According to RPBE against the same mixture, InCu₂Dy [Fm3̄m] (compare: mixture) has a ΔE_RPBE vs. competing-phase mixture of 22 meV atom⁻¹.